harmonic transition-state theory on RPBE//rev-vdW-DF2 gives Ti(NH3)Cl* → Ti(HCl)(NH2)* on N/Ti-terminated TiN(100) a log10 k_f(200 °C) in s⁻¹ of -4.3, a log10 k_f(300 °C) in s⁻¹ of -1.2, a log10 k_f(400 °C) in s⁻¹ of 1.0 and a log10 of the reverse rate constant in s⁻¹ at 300 °C of 11.3.
LAK on r²SCAN geometries gives an O atom (neighbours Zn at 1.87 Å (which has 5 O), Zn at 1.89 Å (4 O), Zn at 1.93 Å (4 O); 2.31 Å from the defect) at interstitial H (charge 0; as H on metal; nearest metals Zn at 1.8 Å, Zn at 1.9 Å, Zn at 2.8 Å, Zn at 3.1 Å and Ga at 3.3 Å) in gallium zinc oxide (amorphous, 2 Ga per 1 Zn) (remark: a learned potential made the glass; this form is never the stable one in HSE06) a N_s↑ − N_s↓ in the atom's PAW sphere of 0.008 electrons and a p-orbital spin population in the atom's PAW sphere of 0.198 electrons.
RPBE//r²SCAN+rVV10 predicts that the reaction Si(nPr)(OMe)3 → Si(nPr)(OMe)2* + OMe* (Si(nPr)(OMe)3 = trimethoxy(propyl)silane) on clean C54-TiSi2(001) (slab cell with a surface area of 1.57 nm²) (remark: r2SCAN+rVV10 missed its lab check on barriers; the slab has a lower form) has an apparent activation energy relative to the separated reactants of 0.09 eV.
r²SCAN+rVV10 gives the etch step (*O)2SiF2 + HCl(g) → (*O)SiClF2 + *OH (HCl breaking the Si-O back bond; once the site has reacted with 1 HF) on amorphous SiO2 with 4.1 OH per nm² (at a site where one Si atom starts bonded to F at 1.57, F at 1.58, O at 1.59, O at 1.61 Å, 1.45 nm² cell) (remark: one patch of a glass that a learned potential made; one site of one small amorphous model; the surface is metastable, as it has a lower form) a QTAIM charge of the reacting Si atom in the transition state of 3.33 e, a QTAIM charge of the reacting O atom in the transition state of -1.58 e, a QTAIM charge of the reacting Cl atom in the transition state of -0.67 e and a QTAIM charge of the reacting H atom in the transition state of 0.60 e.
r²SCAN+rVV10//rev-vdW-DF2 gives N2H4 adsorbed on Mo(110) precovered with 2.7 CH2CHCH2 per nm² (1.12 nm² cell) (remark: the same calculation in rev-vdW-DF2 missed its lab check on clean surfaces) an E_ads (negative if bound) of -1.17 eV and a ΔE_ads relative to the clean surface (positive = weaker adsorption) of 0.70 eV.
PBEsol on r²SCAN geometries predicts that Ni replacing W at a stacking fault with (110) fault plane in tungsten disilicide (I4/mmm, no. 139) (one half-crystal displaced by 1/4[1-11] relative to the other) (remark: not checked against measurements) has a segregation energy at the site closest to the fault plane (negative = bound) of 0.378 eV and a minimum segregation energy among sites near the fault, negative if attractive of -0.347 eV.
HISS + one-dimensional multiphonon theory with HSE06 coupling gives a substitutional Cr impurity at the Si site (CrSi) in beta-silicon nitride (N↑ − N↓ equivalent to 2 μB at q = 0 and 3 μB at q = -1) (remark: other routes probably dominate; depends on where the coupling is taken; such values missed their lab check badly, and real capture can be far faster) a direct multiphonon-emission cross section for valence-band hole capture at room temperature, q = -1 of 1.2e-21 cm².
PBEsol on r²SCAN+rVV10 geometries gives perovskite-phase SrTiO3 with 1 bismuth and 1 lithium co-substituted for strontium in every 8 formula units (zero-stress geometry in P4mm, lowest-energy atomic arrangement found, axes chosen so that a_pc ≤ b_pc ≤ c_pc) (remark: not checked against measurements) a mean Born effective charge Z*_aa of Sr of 2.60 e, an average Z*_bb(Sr) of 2.60 e, a site-averaged BEC of Sr along c of 2.55 e, a mean Born effective charge Z*_aa of Bi of 4.49 e, an average Z*_bb(Bi) of 4.49 e and a site-averaged BEC of Bi along c of 3.88 e.
HISS gives an O vacancy near the Al2O3/4H-SiC(0001) interface (5.9 Å into the amorphous Al2O3 from interface 1, the Si face, (0001), of 4H-SiC against Al2O3, at a site bonded to 3 Al, Fermi level at the VBM of 4H-SiC, against O2 molecules) (remark: one site in one model; includes a wider rearrangement of the stack; not converged with the cell's size; a lower structure may be missing; not checked against measurements) a defect formation energy in charge state +2 of 1.79 eV.
r²SCAN on r²SCAN+rVV10 geometries predicts that reacted Si(OEt)4 (split into C6H15O3Si (on Al and Ru) and C2H5O (on Al and Ru)) on bare RuAl(110) (coverage 1.00 per nm²) (remark: other products may be lower) has a Φ (with adsorbate) of 3.30 eV.
HSE06 ΔSCF on r²SCAN+rVV10 geometries gives a Cl atom (bonded to Ti; accepting 3 H bonds from O; one of 3 alike) of intact adsorbed TiCl4 on amorphous HfO2 with 6.7 OH groups/nm² (surface concentration Γ = 0.84 nm⁻²) (remark: its lab check passed, but had no case like this; one small patch, and a learned potential made the glass; a bond of the surface opens) a Cl 2p3/2 core-electron binding energy (CEBE) from the adsorbate-free substrate's vacuum level on a scale anchored to one measured line of 202.86 eV.
r²SCAN ΔSCF on r²SCAN+rVV10 geometries gives a surface Al atom (bonded to 6 Ni and 4 Al, and to C of the adsorbate; level with the adsorbate-free surface's top heavy atom; one of 2 alike) beside intact adsorbed CF on clean NiAl(110) (surface concentration Γ = 1.08 nm⁻²) (remark: its lab check passed, but had no case like this; at best metastable, as a reacted form is lower) an Al 2p3/2 CLS relative to the substrate component of 0.10 eV, an initial-state contribution to the substrate-referenced aluminum 2p3/2 binding-energy shift of 0.29 eV and a ΔBE_final(Al 2p3/2) vs. substrate peak of -0.19 eV.
ωB97M-V//ωB97X-D3(BJ) predicts that cleavage of free TiF(NH2)⁺ into TiF and NH2 with the charge remaining on TiF (remark: not checked against measurements) has a reaction energy for dissociation at 0 K of 3.83 eV.
DD-PBE0 on HSE06 geometries gives the B-Mn pair (B_Si–Mn_i) in silicon (charge 0, spin 2, about Cs symmetry, nucleus: Mn with 1 B at 2.25 Å and 9 Si at 2.41 to 2.81 Å, part of the defect and with the most spin) (remark: not checked against measurements) a manganese-55 quadrupolar coupling constant of -33.4 MHz.
HSE06 hybrid DFT predicts that an O vacancy with added 2 H near the interface of amorphous HfO2 on amorphous InGa3Zn2O8 (5.8 Å into the amorphous HfO2 from interface 1) (remark: one site in one model; the passivant doesn't stay bonded at the defect) has a net spin moment, q = +4 of 0.00 μB.
HSE06 on r²SCAN geometries predicts that an O atom (bonded to 1 In and 2 Zn at 1.90 to 2.16 Å) in indium zinc oxide (amorphous, 1 In per 1 Zn) (melt-quench model no. 4, without defects) (remark: such values missed their lab check; a learned potential made the glass) has a nuclear quadrupole coupling constant C_Q of ¹⁷O of -2.92 MHz.